Calculated properties

Formula & Symmetry & Method & Result \\
\hline
Ca2Rh3AuSn4 intermetallic & #115 & r2SCAN & L* value 78; a* 1; CIELAB b* 10; chroma (C*_ab) 10 \\
potassium protactinium neptunium nitride K2PaNpN4 & #10 & HSE06 & calculated E_gap 2.07 eV \\
La2PoO2 & I4/mmm & r2SCAN & hole eff. mass (ab plane) 0.35 m0; hole eff. mass (c direction) 2.7 m0 \\
Y5PtCu4 intermetallic & #123 & r2SCAN & real part ε_1 of the complex permittivity for 633 nm light -3.5; Im(ε) at 633 nm 6.0 \\
Mg12In6Al intermetallic & #148 & r2SCAN & average Bader charge of Mg 1.28 e; average Bader charge of In -2.32 e; average Bader charge of Al -1.43 e \\
Ag5(BF4)2F4 & #2 & r2SCAN & hydrostatic pressure coefficient of the energy gap -17.1 meV/GPa; calculated V(dE_g/dV) 0.68 eV; calculated derivative of the smallest direct gap with respect to ln V 0.70 eV; d ln M/d ln V 0.25; inverse volume compressibility 39.9 GPa \\
TaW4Ir5 intermetallic & #123 & r2SCAN & bulk modulus 346 GPa \\
Sc2W3O12 & Pbcn & r2SCAN & calculated E_gap 4.61 eV \\
yttrium manganese cobalt germanide Y2MnCo3Ge4 & #115 & r2SCAN & per-atom electron population of the occupied Y(4d) states 2.2; band center ε_4d − E_F of occupied Y states -2.68 eV; per-atom electron population of the occupied Mn(3d) states 5.6; band center ε_3d − E_F of occupied Mn states -2.93 eV; per-atom electron population of the occupied Co(3d) states 8.0; band center ε_3d − E_F of occupied Co states -1.77 eV \\
Rb3AuAt2 & #71 & r2SCAN+rVV10 & nearest-neighbour bond length d(Rb–Au) 3.48 Å; nearest-neighbour bond length d(Rb–At) 3.67 Å \\
Pb4(CO3)Cl6·H2O & #11 & r2SCAN+rVV10 & average Bader charge of Pb 1.42 e; average Bader charge of H 0.63 e; average Bader charge of C 2.33 e; average Bader charge of O -1.27 e; average Bader charge of Cl -0.70 e \\
lithium tantalum oxide Li5TaO5 & #12 & r2SCAN + spin-orbit coupling & spin splitting ΔE_VB 0.00 meV; spin-splitting coefficient α_VB 0.00 eV Å; spin splitting Δ_CB 0.00 meV; conduction-band spin-splitting coefficient α 0.00 eV Å \\
Zr2TaRu3 intermetallic & #65 & r2SCAN & E_f -0.59 eV per atom \\
barium hafnium selenide Ba2HfSe4 & #139 & r2SCAN+rVV10 & Pugh ratio (K/G) 1.99; P-wave velocity V_P 3.92 km/s; v_t 2.15 km/s; average sound velocity 2.40 km/s; θ_D 228 K; lower limit of lattice thermal conductivity 0.47 W/(m K) \\
Nb6AlSn & Amm2 & r2SCAN & interband imaginary permittivity ε″ at 0.5 eV 68; interband imaginary permittivity ε″ at 0.75 eV 69; interband imaginary permittivity ε″ at 1 eV 53; interband imaginary permittivity ε″ at 1.25 eV 40; interband imaginary permittivity ε″ at 1.5 eV 37; interband imaginary permittivity ε″ at 2 eV 25 \\
Ni3(SeO3)3·H2O & #2 & r2SCAN+U & magnetic moment per atom 0.00 Bohr magnetons per atom \\
potassium mercury iridium oxide K2Hg2IrO6 & #12 & r2SCAN & magnetic moment per atom 0.00 Bohr magnetons per atom \\
K2FeP2S6 & #14 & r2SCAN & nearest-neighbour bond length d(P–S) 2.02 Å; nearest-neighbour bond length d(Fe–S) 2.55 Å; nearest-neighbour bond length d(K–S) 3.24 Å \\
Mg3Ag2Ga4 intermetallic & #12 & r2SCAN & g(E_F) 0.27 per eV per atom \\
strontium lanthanum aluminum oxide SrLaAl3O7 & #35 & r2SCAN shifted to the HSE06 gap & direct absorption edge (α = 1 μm⁻¹) 6.34 eV; calculated absorption onset relative to the band gap 0.24 eV; direct absorption edge (α = 10 μm⁻¹) 6.92 eV; optical absorption coefficient for vertical transitions at a wavelength of 589 nm 0.00 per μm; ideal solar cell efficiency for a 0.5 μm thick absorber with direct absorption only 0.0 % \\
TaNiRuIr intermetallic & #47 & r2SCAN & interband imaginary permittivity ε″ at 3 eV 28; interband imaginary permittivity ε″ at 5 eV 12 \\
barium lanthanum sulfide BaLa3S4 & #194 & r2SCAN+rVV10 & E_f -2.44 eV per atom \\
cesium nickel hydride CsNiH3 & #194 & r2SCAN & effective mass of conduction electrons within the a–b plane 3.0 m0; m_e* along c 0.50 m0 \\
Nb2AuGa intermetallic & #123 & r2SCAN & absolute value of the nuclear quadrupole coupling constant of gallium 35.2 MHz; highest nuclear quadrupole resonance frequency of gallium 17.6 MHz \\